Computed values

1. rhombohedral ordered Mg0.5Cd0.5Se (space group No. 160), interstitial hydrogen, at the chemical potential limit most favorable to the defect: r²SCAN+rVV10 with HSE06 band edges defect formation energy of the +1 charge state for EF at the valence band edge 0.58 eV, defect formation energy of the 0 charge state for EF at the valence band edge 2.72 eV, defect formation energy of the -1 charge state for EF at the valence band edge 3.65 eV